The reaction Ga-O-H* + SiH(NMe2)3 → Ga-O-SiH(NMe2)2* + HNMe2 (next cycle's ligand exchange; following O-H* + GaMe3 → O-GaMe2* + CH4 and then O-GaMe2* + H2O → O-GaMe(OH)* + CH4 and then O-GaMe(OH)* + H2O → O-Ga(OH)2* + CH4; the grafted Ga is bonded to one O and one OH of the surface) on (101) surface of α-cristobalite SiO<sub>2</sub> with 4.9 Q³ silanols per nm² (slab area 1.63 nm² per cell) was studied in HSE06-D3(BJ)//r2SCAN+rVV10 (remark: the starting surface has a lower form), where its lowest unoccupied orbital energy of the slab on the vacuum scale after the step, once any gaseous product has left equals -0.87 eV.